DFT results

crystal  space group  case  theory  remark  highest zone-center phonon [cm-1]
FrYSe₂  R3̄m, No. 166  uniaxial strain ∥ [112̄0]: -1.6%  PET-MAD-S 1.6 (machine-learned potential)  without LO-TO splitting  192
CaAg₂Sn  Fm3̄m, No. 225  -  r²SCAN  without LO-TO splitting  194
K₂ZrTeO₆  Fm3̄m, No. 225  -  r²SCAN  without LO-TO splitting  838
cubic perovskite barium metasilicate  -  -  PBEsol  without LO-TO splitting  508
Ru₂AlSi₂  P3̄m1, No. 164  keeping the Co₂AlSi₂ lattice  HSE06  without LO-TO splitting  557
CsCaP  P4/nmm, No. 129  +1% (001) biaxial strain  PBEsol  without LO-TO splitting  240
Ge₂Bi₂S₅  R3m, No. 160  -  r²SCAN+rVV10  without LO-TO splitting  285
BaZn₂AlSn  I4mm, No. 107  -  SevenNet-0 (machine-learned potential)  doubtful: it relaxed to a cell whose proportions differ from the given one's by over 8%; without LO-TO splitting  204
Ta₂NbPd  P4/mmm, No. 123  -  PET-OMat-S (machine-learned potential)  without LO-TO splitting  212
LiFeBr₄  I4̄, No. 82  -  r²SCAN  without LO-TO splitting  303
CuAgB₂S₄  I4̄, No. 82  -1.2% (100) biaxial strain  HSE06  without LO-TO splitting  692
BaAgSeF  P4/nmm  +2% uniaxial strain along [100]  PBEsol  without LO-TO splitting  259
Hf₂CrN₃  Immm, No. 71  -1.5% (001) biaxial strain  MACE-MPA-0 (machine-learned potential)  without LO-TO splitting  525
Fe2Co3Pt  P4mm  -  EAM (force field)  doubtful: it relaxed to a cell whose proportions differ from the given one's by over 8%; without LO-TO splitting  294
CaRuO₄  I4₁/a, No. 88  +1% (001) biaxial strain  MACE-MPA-0 (machine-learned potential)  without LO-TO splitting  760
RbLiZnS₂  C2/c, No. 15  +1.5% (100) biaxial strain  PBEsol  without LO-TO splitting  369